We ran DFT (r2SCAN) on HfSc2PbO6 [R3] and found that its lowest optical phonon at the zone centre (negative if imaginary) is 81.19 cm⁻¹.
We ran rVV10 on Si3GeTe4I4 [P1] and found that its lowest optical phonon at the zone centre (negative if imaginary) is 30.01 cm⁻¹.
When BaNiO3 (barium nickelate) [P6_3mc] (-1% biaxial strain parallel to (0001)) is calculated with DFT (PBEsol), the lowest optical phonon at the zone centre (negative if imaginary) is 35.47 cm⁻¹.
When Ge4RuP4 [P1] (+3% biaxial strain parallel to (001)) is calculated with DFT (r2SCAN), the lowest optical phonon at the zone centre (negative if imaginary) is 135.6 cm⁻¹.
When Ni3Sn [P63/mmc] (+1.6% biaxial strain in the (0001) plane) is calculated with DFT (PBEsol), the lowest optical phonon at the zone centre (negative if imaginary) is 94.41 cm⁻¹.
When Al2Hg2ScBa [P-3m1] is calculated with BEEF-vdW, the lowest optical phonon at the zone centre (negative if imaginary) is 49.21 cm⁻¹.
We ran DFT (PBEsol) on rock-salt ZnO [Fm-3m] (+1.8% shear strain between [110] and [001]) and found that its lowest optical phonon at the zone centre (negative if imaginary) is 235.0 cm⁻¹.
When Ac2SeSBr2 [P-4m2] ((001)-plane biaxial strain: +1.5%, cell clamped out of plane) is calculated with r²SCAN+D3(BJ), the lowest optical phonon at the zone centre (negative if imaginary) is 54.16 cm⁻¹, the mean electronic relative permittivity is 4.564, the long-wavelength refractive index (mean over directions) is 2.136 and the birefringence (extraordinary less ordinary index) is -0.108.